DFT results

At the scalar-relativistic MP2 level, the Te–Ta pair (neutral atoms, isolated) (lowest electronic state found, head-on collision, by centre-of-mass energy) (remark: not checked against measurements; lacks spin-orbit coupling, which matters here) shows a classical turning point at 1 eV of 1.935 Å, a classical turning point at 3 eV of 1.877 Å, a classical turning point at 10 eV of 1.740 Å, a classical turning point at 30 eV of 1.536 Å and a classical turning point at 100 eV of 1.254 Å.
According to PBEsol (partly with r2SCAN force constants) + T-matrix and Boltzmann transport, the hydrogen interstitial (H<sub>i</sub>) in cubic GaP (charge +1, no free-carrier scattering, 1e20 defects/cm³) (remark: the same calculation in r2SCAN missed its lab check on dopants that give free carriers; the defect's scattering is probably a little low; rough, as an atom is too loosely held to be harmonic) has an average phonon-defect relaxation rate 1/τ at 0.5 THz, force-constant change only of 0.18 ns⁻¹, an average phonon-defect relaxation rate 1/τ at 1 THz, force-constant change only of 6.2 ns⁻¹, an average phonon-defect relaxation rate 1/τ at 1.5 THz, force-constant change only of 190 ns⁻¹, an average phonon-defect relaxation rate 1/τ at 2 THz, force-constant change only of 74 ns⁻¹ and an average phonon-defect relaxation rate 1/τ at 3 THz, force-constant change only of 41 ns⁻¹.
At the RPBE//rev-vdW-DF2 level, the reaction Ir(MeCp)* + O* → Ir* + cyclo[C(CH3)(O)CHCHCHCH]* on Ir(111) (remark: the saddle is only one stage's, and another may be higher; a much lower path may exist; DFT didn't follow the whole path) shows an E<sub>a</sub> relative to separately adsorbed reactants of 2.55 eV.
At the DFT (PBEsol) level, perovskite BaZrO3 ((111) film at -2% biaxial strain, space group P-1) (remark: not checked against measurements) shows a minimum Γ-point optical phonon wavenumber (20-atom cell, without LO/TO splitting) of 34 cm⁻¹ and a Gamma-point frequency of the top optical branch (20-atom cell, nonanalytic term omitted) of 810 cm⁻¹.